Q: What does DFT-PBEsol give for SnSi₇Ge₂ (Cm, #8)?
A: The volume per atom is 21.8 Å3/atom.

Task: estimate the DFT-PBEsol result for In₂LiNaO₄ (I4̄, #82).
Answer: effective mass of electrons 0.31 m₀